Crystal & System & Method & Remark & Average adsorption energy per H atom with respect to ½ H2(g), negative for exothermic adsorption [eV] \\
\hline
a layer of atomic H on the Ru(10-10) surface & 14.4 H atoms/nm² & RPBE on rescaled rev-vdW-DF2 geometries & the same calculation in rev-vdW-DF2 missed its lab check on pure metals & -0.39 \\